Calculated properties

- HgZn4STe4 in No. 160: r2SCAN+D3(BJ) ΔHf -0.49 eV/atom